Simulation summary

- hexagonal ordered Ba₀.₅Sr₀.₅Ga₂ (space group P6/mmm): PBEsol coherence length ξ of the defect-free superconductor 407 nm, λ_ep⟨(ħω)²⟩ 93 meV², relative width of the superconducting gap distribution on the Fermi surface 63 %, London penetration depth λ_L in the clean limit 76 nm, logarithmically averaged phonon energy ħω_log 10.5 meV
- BaIrIn2 (space group Cmcm): PBEsol coherence length ξ of the defect-free superconductor 3043 nm, λ_ep⟨(ħω)²⟩ 45 meV², London penetration depth λ_L in the clean limit 66 nm, logarithmically averaged phonon energy ħω_log 8.5 meV
- orthorhombic CaCoPt₂Si₂ (space group Cmmm): PBEsol coherence length ξ of the defect-free superconductor 7023 nm, λ_ep⟨(ħω)²⟩ 189 meV², London penetration depth λ_L in the clean limit 40 nm, logarithmically averaged phonon energy ħω_log 15.4 meV
- hexagonal Nb₂AuC (space group P6₃/mmc): PBEsol coherence length ξ of the defect-free superconductor 1666 nm, λ_ep⟨(ħω)²⟩ 388 meV², London penetration depth λ_L in the clean limit 45 nm, logarithmically averaged phonon energy ħω_log 17.7 meV
- tetragonal YPt₂B₂C (space group I4/mmm): PBEsol coherence length ξ of the defect-free superconductor 19 nm, λ_ep⟨(ħω)²⟩ 1518 meV², relative width of the superconducting gap distribution on the Fermi surface 52 %, London penetration depth λ_L in the clean limit 56 nm, logarithmically averaged phonon energy ħω_log 18.5 meV
- ThMg2 (space group Fd-3m): PBEsol coherence length ξ of the defect-free superconductor 260 nm, λ_ep⟨(ħω)²⟩ 73 meV², relative width of the superconducting gap distribution on the Fermi surface 51 %, London penetration depth λ_L in the clean limit 67 nm, logarithmically averaged phonon energy ħω_log 7.0 meV
- tetragonal Ba₂Cd (space group I4/mmm): PBEsol coherence length ξ of the defect-free superconductor 1707 nm, λ_ep⟨(ħω)²⟩ 25 meV², London penetration depth λ_L in the clean limit 68 nm, logarithmically averaged phonon energy ħω_log 6.7 meV
- trigonal LaAl₂Ge₂ (space group P3̄m1): r2SCAN coherence length ξ of the defect-free superconductor 4244 nm, r2SCAN London penetration depth λ_L in the clean limit 53 nm, r2SCAN-calculated λ × mean-squared phonon energy 154 meV², logarithmic average phonon frequency ω_log in r2SCAN 15.0 meV
- B2 LaMg (space group Pm-3m): PBEsol coherence length ξ of the defect-free superconductor 547 nm, λ_ep⟨(ħω)²⟩ 89 meV², London penetration depth λ_L in the clean limit 63 nm, logarithmically averaged phonon energy ħω_log 9.9 meV
- LuTl3 (space group Pm-3m): PBEsol coherence length ξ of the defect-free superconductor 592 nm, λ_ep⟨(ħω)²⟩ 38 meV², relative width of the superconducting gap distribution on the Fermi surface 19 %, London penetration depth λ_L in the clean limit 37 nm, logarithmically averaged phonon energy ħω_log 6.5 meV
- tetragonal SrGeN (space group P4/nmm): PBEsol coherence length ξ of the defect-free superconductor 392 nm, λ_ep⟨(ħω)²⟩ 269 meV², relative width of the superconducting gap distribution on the Fermi surface 38 %, London penetration depth λ_L in the clean limit 49 nm, logarithmically averaged phonon energy ħω_log 13.4 meV
- cubic AsTe (space group Fm3̄m): PBEsol coherence length ξ of the defect-free superconductor 156 nm, λ_ep⟨(ħω)²⟩ 139 meV², relative width of the superconducting gap distribution on the Fermi surface 39 %, London penetration depth λ_L in the clean limit 24 nm, logarithmically averaged phonon energy ħω_log 11.3 meV
- NaPd3Sb2 (space group P6mm): PBEsol coherence length ξ of the defect-free superconductor 526 nm, λ_ep⟨(ħω)²⟩ 70 meV², relative width of the superconducting gap distribution on the Fermi surface 64 %, London penetration depth λ_L in the clean limit 52 nm, logarithmically averaged phonon energy ħω_log 9.2 meV
- NaCl-type ScSe: PBEsol coherence length ξ of the defect-free superconductor 59 nm, λ_ep⟨(ħω)²⟩ 211 meV², relative width of the superconducting gap distribution on the Fermi surface 66 %, London penetration depth λ_L in the clean limit 45 nm, logarithmically averaged phonon energy ħω_log 12.2 meV
- L12 Zr₃In: PBEsol coherence length ξ of the defect-free superconductor 1919 nm, λ_ep⟨(ħω)²⟩ 103 meV², London penetration depth λ_L in the clean limit 61 nm, logarithmically averaged phonon energy ħω_log 14.8 meV
- orthorhombic Pd₄BiAs₃ (space group Imm2): PBEsol coherence length ξ of the defect-free superconductor 819 nm, λ_ep⟨(ħω)²⟩ 81 meV², London penetration depth λ_L in the clean limit 63 nm, logarithmically averaged phonon energy ħω_log 10.4 meV
- cubic LiPdGa₂ (space group Fm3̄m): PBEsol coherence length ξ of the defect-free superconductor 3169 nm, λ_ep⟨(ħω)²⟩ 125 meV², London penetration depth λ_L in the clean limit 33 nm, logarithmically averaged phonon energy ħω_log 11.8 meV
- tetragonal LaRhSiH (space group P4/nmm): PBEsol coherence length ξ of the defect-free superconductor 1310 nm, λ_ep⟨(ħω)²⟩ 703 meV², London penetration depth λ_L in the clean limit 70 nm, logarithmically averaged phonon energy ħω_log 21.6 meV
- rock-salt SnAs: PBEsol coherence length ξ of the defect-free superconductor 1931 nm, λ_ep⟨(ħω)²⟩ 104 meV², London penetration depth λ_L in the clean limit 27 nm, logarithmically averaged phonon energy ħω_log 13.8 meV
- hexagonal MgIr₂ (space group P6₃/mmc): PBEsol coherence length ξ of the defect-free superconductor 205 nm, λ_ep⟨(ħω)²⟩ 121 meV², relative width of the superconducting gap distribution on the Fermi surface 62 %, London penetration depth λ_L in the clean limit 56 nm, logarithmically averaged phonon energy ħω_log 11.9 meV
- orthorhombic LaZn₂ (space group Imma): PBEsol coherence length ξ of the defect-free superconductor 68 nm, λ_ep⟨(ħω)²⟩ 102 meV², relative width of the superconducting gap distribution on the Fermi surface 24 %, London penetration depth λ_L in the clean limit 70 nm, logarithmically averaged phonon energy ħω_log 9.3 meV
- tetragonal RbAgF₃ (space group I4/mcm): PBEsol coherence length ξ of the defect-free superconductor 919 nm, λ_ep⟨(ħω)²⟩ 195 meV², London penetration depth λ_L in the clean limit 89 nm, logarithmically averaged phonon energy ħω_log 14.5 meV
- trigonal LiCaPd₂Sb₂ (space group P3̄m1): PBEsol coherence length ξ of the defect-free superconductor 157 nm, λ_ep⟨(ħω)²⟩ 98 meV², relative width of the superconducting gap distribution on the Fermi surface 68 %, London penetration depth λ_L in the clean limit 52 nm, logarithmically averaged phonon energy ħω_log 6.7 meV
- rhombohedral Rh₃Pb₂S₂ (space group R3̄m): PBEsol coherence length ξ of the defect-free superconductor 880 nm, λ_ep⟨(ħω)²⟩ 183 meV², London penetration depth λ_L in the clean limit 79 nm, logarithmically averaged phonon energy ħω_log 14.6 meV